First-principles data

Compound & Space group & System & Functional & Remark & Result & expt. \\
\hline
ordered PbS₀.₅Se₀.₅ & P4/nmm & neutral Se antisite on the Pb site (next to 5 S and 1 Se), supercell size: 32 atoms, reference: pure elements & LAK & - & E_form 3.27 eV & - \\
calcium peroxide & Pa3̄ & - & HSE06 & - & formation energy -1.99 eV/atom & CaO2 (I4/mmm): formation enthalpy = -661 kJ/mol, or -2.28 eV/atom (298 K) \\
BiAs3Se6 & P21/m & (010) surface, 3.8 Å film & PBEsol & - & electron affinity 3.99 eV & - \\
ordered HfS₀.₂₅Se₁.₂₅Te₀.₅ & P3m1 & neutral Hf monovacancy (site 2 of 4), supercell size: 36 atoms, reference: pure elements & PET-MAD-S 1.6 (machine-learned potential) & doubtful: it includes the strain energy of another functional's geometry & E_form 5.30 eV & - \\
Ga₂RhSr₆ & P6̄2m & (101̄0) surface plane, 15.3 Å thick layer & r2SCAN+SOC & - & D(E) averaged from about 0.2 eV below to about 0.2 eV above EF 0.767 states/eV per atom & - \\
Al₂CuRh & Fm3̄m & neutral Rh monovacancy, supercell size: 32 atoms, reference: pure elements & TM & doubtful: it includes the strain energy of another functional's geometry & E_form 2.30 eV & - \\
GaY₆Te₅ & C2/m & La substituting for Y (site 1 of 2), sublattice concentration 1/18 & r2SCAN & - & D(E) averaged from about 0.4 eV below to about 0.4 eV above EF 0.420 states/eV per atom & - \\
Cd5Se2Te3 & Imm2 & (100) surface, 6.7 Å film & PBEsol+D3(BJ) & - & ionization potential 5.45 eV & - \\
Ni₂PdCoFe₂ & - & film with its surfaces parallel to the (100) planes, approximately 11 Å thick, indexed in the unit cell of the ordered structure & PBEsol & - & unit cell dimension a 2.556 angstrom; cell length b 7.170 angstrom; mean nearest-neighbor separation 2.399 angstrom; distance between the outermost atomic planes 9.745 angstrom & - \\
CuIn2PSe2 & I-4m2 & Cd substituting for Cu, 1 in 5 & vdW-DF-C09 & doubtful: it includes the strain energy of another functional's geometry & energy of substitution -0.14 eV & - \\
WZrPdSe₆ & - & Cl substituting for Se (site 4 of 6) in a sheet, sublattice concentration 1/18 & LDA & doubtful & WF 5.58 eV & - \\
iron oxybromide & P2/c & neutral Br monovacancy, 24-site supercell & rVV10 & - & mean radial shift ⟨Δr⟩ of the defect's first neighbours (negative if inward) 0.239 angstrom; maximum host-atom displacement 0.241 angstrom & - \\
ordered Ga₀.₅Al₀.₅As₀.₁₂₅Sb₀.₈₇₅ & Cm & - & PET-MAD-S 1.6 (machine-learned potential) & - & G_Hill 29.24 GPa; Young's modulus (Voigt–Reuss–Hill average) 73.82 GPa; Poisson's ratio νH in the Hill approximation 0.262; Vickers hardness (empirical model) 4.416 GPa & - \\
Co3NiP4 & Pm & - & r2SCAN & - & unit cell dimension a 5.046 angstrom; cell length b 3.270 angstrom; c 5.562 angstrom & - \\
Mg2Zn4Se4STe & Cm & - & PBEsol & - & formation energy -0.79 eV/atom & - \\
RbIn4I5 & I4/m & - & r2SCAN & - & formation energy -0.86 eV/atom & - \\